Computed values

formula; space group; case; theory; result
TaGeNi12Ga2; I4/mmm; -4.5% biaxial strain in the (001) plane; r²SCAN; "density of states within about 0.4 eV of the Fermi level 0.685 states/eV per atom; energy relative to the unstrained cell 39.17 meV/atom; mean in-plane stress, positive in tension -14.08 GPa"
F₂OSe; Pca2₁, No. 29; -; rev-vdW-DF2; formation energy -1.43 eV/atom
CeK₃S₈Sb₂; P2₁/c, No. 14; -; MACE-MPA-0 (machine-learned potential); volume 31.2 Å³/atom
Cs₂K₂PSb₃Zn₄; Cm, No. 8; +2.4% [001] uniaxial strain; SevenNet-0+D3(BJ) (machine-learned potential); "energy relative to the unstrained cell 2.274 meV/atom; uniaxial stress, positive in tension 0.999 GPa"
PbW₃; Pm3̄n, No. 223; (111) in-plane biaxial strain of +0.5%; EAM (force field); "energy relative to the unstrained cell 1.111 meV/atom; mean in-plane stress, positive in tension 1.853 GPa"
Ca2MgSe3; Immm; -; SCAN+rVV10; calculated band gap 2.71 eV
CaHfN₂; Pmmn, No. 59; -; r²SCAN; bulk modulus 131 GPa
CoMo₂; I4/mcm, No. 140; -; BLYP; density of states within about 0.2 eV of the Fermi level 1.110 states/eV per atom
C₂LiO₆V; R3̄, No. 148; -; r²SCAN; volume 9.2 Å³/atom
Br₆CoSn; R3̄, No. 148; -; vdW-DF-cx; magnetic moment 0.37 μB/atom
GeSiTi; P2/c, No. 13; -; optB88-vdW; density of states within about 0.4 eV of the Fermi level 0.382 states/eV per atom
Mg₅STe₅Zn; P3m1, No. 156; -; PET-OMAD-S (machine-learned potential); formation energy -0.82 eV/atom
CdHgS₃Zn; P3m1, No. 156; -; Stillinger-Weber (force field); "shear modulus (Hill average) 33.75 GPa; Young's modulus (Hill average) 88.48 GPa; elastic constant C11 127.9 GPa; elastic constant C12 53.28 GPa; elastic constant C13 51.95 GPa; elastic constant C33 131.0 GPa"
BrFeLaNb₂O₇; P4/mmm, No. 123; -; r²SCAN; "density of states within about 0.4 eV of the Fermi level 0.126 states/eV per atom; spin polarisation near the Fermi level -70.96 %; largest spin moment on one atom 3.635 μB"
Re₂V₂W; R3̄m, No. 166; -; DFT-LDA; density of states within about 0.2 eV of the Fermi level 0.569 states/eV per atom
Cl₂SSb₂SeZn; Cm, No. 8; in the unit cell of HgSb₂SeSCl₂; HSE; calculated band gap 0.95 eV
AsLaPd; I4₁md, No. 109; -; HSE; lowest optical phonon at the zone centre (negative if imaginary) 46.11 cm⁻¹
Heusler Co₂MnSi; Fm3̄m, No. 225; +1.6% biaxial (001) strain at constant perpendicular cell length; PET-OMat-S (machine-learned potential); "energy relative to the unstrained cell 7.877 meV/atom; mean in-plane stress, positive in tension 6.816 GPa"
CuNi₃V₄; Fmm2, No. 42; (001) in-plane biaxial strain of -0.75%; GGA-PBEsol; calculated band gap 0.00 eV
AsBa₄Cl₅; Immm, No. 71; -; GGA-PBEsol; elastic Debye temperature 185.9 K
Co₂NbPt; P4/mmm, No. 123; -; GGA-PBEsol; formation energy -0.40 eV/atom
IrMn₂; Fd3̄m, No. 227; -; r²SCAN; "density of states within about 0.2 eV of the Fermi level 0.931 states/eV per atom; spin polarisation near the Fermi level 41.65 %; largest spin moment on one atom 1.395 μB"
Al₂GaP₃; Cc, No. 9; +2% [100] uniaxial strain; EV93; hole mass (harmonic mean over directions) 0.350 m_e
GeO; P4/nmm, No. 129; -; r2SCAN+rVV10; volume 14.0 Å³/atom